Computed values

compound & case & method & remark & result \\
\hline
noncrystalline SiO2 surface with 4.1 OH per 100 Å² & etch step (*O)Si(OH)3 + HF(g) → *OH + SiF(OH)3(g) (HF breaking the last Si-O back bond; once the site has reacted with 2 H2O), at the Si that starts bonded to O at 1.61, O at 1.61, O at 1.63 and O at 1.65 Å, whose 1.63 Å bond breaks, 1.45 nm² cell & RPBE//r2SCAN+rVV10 & r2SCAN+rVV10 missed its lab check on barriers; one patch of a glass that a learned potential made; one site of one small amorphous model; the surface is metastable, as it has a lower form & E(TS) − E(adsorbed reactants) 2.13 eV; barrier height relative to the separated reactants 1.70 eV; Ea,rev (from adsorbed products) 2.24 eV \\
(2×1)-reconstructed Si(100) carrying one Cl on every dimer atom & etch step (*Ge)2(*GeCl)SiCl → the surface without it + SiCl2(g) (SiCl2 leaving, with its neighbour's Cl; Ge in place of three of the site's Si neighbours), 1.18 nm² cell & RPBE//r2SCAN+rVV10 & r2SCAN+rVV10 missed its lab check on barriers; for the first to leave a perfect terrace & reaction barrier 3.42 eV; reverse activation barrier relative to the adsorbed products 0.40 eV; overall barrier including desorption (largest rise from any state to a later one) 3.42 eV \\